Crystal, Case, Method, Remark, Base-10 logarithm of the uptake rate on W(110) relative to HfO2 at 250 °C, Base-10 logarithm of the uptake rate on W(110) relative to HfO2 at 350 °C
bare W(110) versus amorphous HfO2 with 6.7 OH per nm², "initial uptake of tetrakis(dimethylamido)hafnium after the inhibitor trimethoxy(phenyl)silane (100 Pa; a layer with a one-molecule gap in each cell wherever it stays), precursor at 10 Pa", transition-state theory on optB88-vdW//r2SCAN+rVV10 (no better than guessing on published processes), "r2SCAN+rVV10 missed its lab check on sticking probabilities; first steps on ideal surfaces, not a film's selectivity; one patch of a glass that a learned potential made; this approach missed its lab check on selectivity; uptake on HfO2 is rough; uptake on W(110) may be too high", 6.1, 6.6